First-principles data

1. HfPtSe₄ (C2/m), ε_biax = -1% in the (100) plane: r2SCAN+D3(BJ) strain energy Es 2.006 meV atom⁻¹, avg. in-plane stress (+ = tension) -1.302 GPa
2. HgZn₂SeTe₂ (P3m1), ε_biax = +4.5% in the (10-10) plane: r2SCANh theoretical lowest direct bandgap 0.641 eV
3. NaBiS₂ (P4/mmm): PBE+D3(BJ) atomic volume 22.3 A^3/atom
4. HfWVC₃ (P-3m1), P-3m1 site ordering, fraction of unlike pairs = 33%: RPBE DOS near EF (about ±0.4 eV) 0.469 states/eV per atom